DFT results

When Mg4CuZnGa2 in R-3m is calculated with DFT-PBEsol, the mean atomic volume is 17.2 Å3/atom.
We ran DFT-HSE06 on Sc3Cu2Li in P4/mmm and found that its average DOS within approximately ±0.2 eV of the Fermi level is 0.651 states/eV per atom, its G_Hill is 33.00 GPa, its aggregate Young's modulus Y (VRH) is 82.06 GPa, its elastic tensor component C11 is 112.0 GPa, its elastic tensor component C12 is 38.79 GPa and its elastic tensor component C13 is 36.55 GPa.
We ran HSE06+D3 on TiSnPtS6 in R3 and found that its calculated lowest direct bandgap is 1.841 eV and its m_h* (harmonic average over directions) is 1.005 m_0.
When HfTi5Ga4 in P4/m is calculated with PET-OMat-S (machine-learned potential), the formation energy is -0.41 eV/atom.
We ran MACE-MPA-0 (machine-learned potential) on AgZn2GaS4 in C2 and found that its mean atomic volume is 21.2 Å3/atom.
When Ba3Au2Zn2P4 in P-3m1 (-2% biaxial strain in the (0001) plane) is calculated with DFT-PBEsol, the mean atomic volume is 23.2 Å3/atom.
We ran SevenNet-0 (machine-learned potential) on Co2PtAl3 in P3m1 and found that its elastic tensor component C44 is 35.21 GPa, its ν_H is 0.361, its longitudinal sound speed in the polycrystalline material is 5.104 km s⁻¹, its polycrystalline transverse sound velocity is 2.378 km s⁻¹ and its elastic-constant Debye temperature T_D is 327.0 K.
We ran DFT-r2SCAN on Ni5AlAs in P4/mmm and found that its formation energy is -0.39 eV/atom.
When Pb3Si13 in R3m (+3% uniaxial strain along [0001], other dimensions held) is calculated with DFT-PBEsol, the calculated bandgap is 0.00 eV.
We ran DFT-PBEsol on CrCu3 in I4/mmm and found that its mean atomic volume is 12.0 Å3/atom.
When C2HCl5 in Pnma is calculated with rVV10, the calculated bandgap is 4.15 eV.
When Zn3SeTe2 in C222 is calculated with DFT-HSE06 (remark: doubtful: it includes the strain energy of another functional's geometry), the formation energy is -0.50 eV/atom.
When PbSi5Se8 in C2/m is calculated with r2SCAN+rVV10, the mean atomic volume is 21.7 Å3/atom.
When La3GeN in Pm-3m is calculated with DFT-HSE06 (remark: doubtful: it includes the strain energy of another functional's geometry), the formation energy is -0.99 eV/atom.
We ran PET-OMat-S+D3(BJ) (machine-learned potential) on Sc2SSeTe in Pm (remark: without LO-TO splitting) and found that its maximum zone-center phonon frequency (no LO-TO splitting) is 332 cm⁻¹.
When WSi in P213 (+3% uniaxial strain along [111]) is calculated with DFT-HSE06, the calculated bandgap is 0.00 eV.
When LaPtPdIn in P63mc is calculated with PBEsol+SOC, the average DOS within approximately ±0.2 eV of the Fermi level is 0.513 states/eV per atom.
We ran optPBE-vdW on MoCo4Al5 in P4/mmm and found that its mean atomic volume is 12.4 Å3/atom.
When Pd4CuIn in C2/m is calculated with BEEF-vdW, the average DOS within approximately ±0.2 eV of the Fermi level is 0.421 states/eV per atom.
We ran BLYP on MoTiCSi in R3m (at 3 GPa) and found that its average DOS within approximately ±0.2 eV of the Fermi level is 0.792 states/eV per atom and its average Fermi velocity is 3.318 10⁵ m/s.
We ran DFT-r2SCAN on Ru4Cu3Al3 in Cm and found that its mean atomic volume is 13.1 Å3/atom.
We ran DFT-r2SCAN on Mo2W2PdPt7 in Pmm2 (+1.5% biaxial strain in the (001) plane, other dimensions held) and found that its mean nearest-neighbour (NN) spacing is 2.740 angstrom, its minimum first-shell distance around Pt is 2.710 angstrom and its maximum first-shell Pt–neighbour separation r_max is 2.854 angstrom.
We ran DFT-r2SCAN on PdAuAg2Sn6 in P2 (+0.8% uniaxial strain along [100]) and found that its mean atomic volume is 23.5 Å3/atom.
We ran TPSS on Fe3AlN4 in R3m (+2.4% biaxial strain in the (0001) plane) and found that its calculated bandgap is 0.00 eV.